Simulation summary

formula; system; theory; remark; result
second transition state in the aqueous cleavage of the Si-N bond of Si(OH)2-NH in the ring Si(OH)2NH(SiH2NH)2 (a cluster model of silicon nitride) by H3PO4; "3 further explicit waters, etchant at 1 mol/L, associative path; at this point: H transfer"; B3LYP-D4/C-PCM; -; "Si-N distance (bond to the leaving group) 2.050 Å; magnitude of the imaginary frequency 864 cm-1"
amorphous SiO2 with 4.1 Si-CH3 per nm²; "C atom (in CO2; bonded to 2 O, and to C of the surface) of reacted CO2 (turned into C2H3O2 (with CH3 from the slab, on Si)), coverage 0.69 per nm²"; PBEsol ΔSCF on r2SCAN+rVV10 geometries; "its lab check passed, but had no case like this; one small patch, and a learned potential made the glass; other products may be lower"; core-level C 1s binding energy (from the vacuum level of the adsorbate-free surface, calibrated to one measured line) 293.83 eV
V_O near the a-Al2O3/bixbyite-In2O3(001) interface; 1.1 Å into the amorphous Al2O3 from interface 2, total charge +1, reaction: H in the O vacancy → the vacancy + H on a nearby anion; r2SCAN; "one path at one site in one model; an end point may not be fully relaxed; more than one step, with one saddle converged; the products have a lower arrangement; not checked against measurements"; reverse barrier 0.89 eV
N on O's site in amorphous In-Zn oxide (In:Zn = 1:3); at an O site originally bonded to Zn at 1.97 Å, Zn at 1.99 Å, Zn at 2.06 Å, In at 2.22 Å, Fermi level at the conduction band minimum, against ½N2 and ½O2; HSE06; "a learned potential made the glass; not checked against measurements, and a related check on crystals missed; a single hole may be bound too weakly; one site in one model"; formation energy (charge 0) 4.75 eV
Mo(110) (clean surface); "bis(ethylcyclopentadienyl)ruthenium adsorbed on a full inhibitor layer of butylphosphonic acid (bound by BuPO3H2 → PC4H10O3* + ½ H2; 5.9 per nm²), less one molecule per cell,, simulation cell cross-section 1.54 nm²"; transition-state theory on rev-vdW-DF2//r2SCAN+rVV10; "not checked against measurements; the reference layer relaxed to a lower form; with estimated vibrations"; log10 of the rate constant of molecular desorption in s⁻¹ (150 °C) 12.8
W(110) (clean surface); "tetrakis(dimethylamido)zirconium adsorbed on a full inhibitor layer of butanethiol (bound by BuSH → C4H9* + S* + ½ H2; 2.7 per nm²), simulation cell cross-section 1.48 nm²"; transition-state theory on optB88-vdW//r2SCAN+rVV10; "not checked against measurements; with estimated vibrations"; "log10 of the rate constant of molecular desorption in s⁻¹ (150 °C) 8.8; log10 of the rate constant of molecular desorption in s⁻¹ (250 °C) 10.7; log10 of the rate constant of molecular desorption in s⁻¹ (350 °C) 12.0"
vapor-phase conversion of Ir(CH2CHCH2)(CO)3 and BH3 into IrH(CO)3 and BH2CH2CHCH2 by exchange of ligands; -; PBE0-D3(BJ)//ωB97X-D3(BJ); not checked against measurements; reaction enthalpy at 298 K -9.3 kJ/mol
Bi substituting for Al at the Σ7 (321)[-111] symmetric tilt grain boundary in fcc Al; one Bi atom per 0.30 nm² of GB area, tension normal to the GB at 0 K, lateral lattice parameters fixed, 52-site bicrystal, minimum width 4.9 Å, GB spacing 14 Å; r2SCAN; not checked against measurements; last normal stress before it first gives way 3.9 GPa